Calculated properties

Q: What does WC give for trigonal NbZr2O6 (P-3m1) (+2.4% (0001) biaxial strain)?
A: The E_strained − E_unstrained is 10.30 meV atom⁻¹ and the direction-averaged in-plane stress σip (positive for tension) is 6.241 GPa.

Task: estimate the PET-OMAD-S (machine-learned potential) result for rhombohedral In2Ga5As7 (R3m) (-1% (0001) biaxial strain).
Answer: E_strained − E_unstrained 2.104 meV atom⁻¹ and direction-averaged in-plane stress σip (positive for tension) -1.359 GPa

Task: estimate the PET-OMat-S (machine-learned potential) result for orthorhombic Fe2RhCo (Cmcm) (biaxially strained by +3% in the (001) plane, cell otherwise fixed).
Answer: E_strained − E_unstrained 28.58 meV atom⁻¹ and direction-averaged in-plane stress σip (positive for tension) 11.80 GPa

Task: estimate the rigid-ion Morse (force field) result for tetragonal Sr3Ti2SnO9 (P4/mmm) (-2.4% [001] uniaxial strain, lateral dimensions fixed).
Answer: E_strained − E_unstrained 6.669 meV atom⁻¹ and axial stress under uniaxial loading (tensile positive) -7.410 GPa

Task: estimate the PET-OMat-S (machine-learned potential) result for NaH (Fm-3m) (+1.2% uniaxial strain along [001]).
Answer: E_strained − E_unstrained 0.251 meV atom⁻¹ and axial stress under uniaxial loading (tensile positive) 0.462 GPa

Task: estimate the SevenNet-l3i5 (machine-learned potential) result for tetragonal CoNiAl (I4mm) (under uniaxial strain of +3% in the [110] direction) (remark: doubtful: it relaxed to a cell whose proportions differ from the given one's by over 8%).
Answer: E_strained − E_unstrained 4.240 meV atom⁻¹ and axial stress under uniaxial loading (tensile positive) 3.651 GPa

Q: What does PET-OMAD-S+D3(BJ) (machine-learned potential) give for wurtzite CuCl (P6_3mc) (under uniaxial strain of -1.6% in the [1-100] direction)?
A: The E_strained − E_unstrained is 0.220 meV atom⁻¹ and the axial stress under uniaxial loading (tensile positive) is -0.262 GPa.

Task: estimate the PET-MAD-S 1.6 (machine-learned potential) result for layered LiTiO2 (under uniaxial strain of +1.6% in the [1-100] direction).
Answer: E_strained − E_unstrained 1.424 meV atom⁻¹ and axial stress under uniaxial loading (tensile positive) 3.082 GPa